Computed values

Calculations on the Au_Si–N_Si pair in Si-I (Cs geometry, charge q = +1) with RPBE at r²SCAN's lattice yield a mean distance from N to 3 Si neighbours (for the defect's N, 64-site cell, one k-point) of 1.871 Å.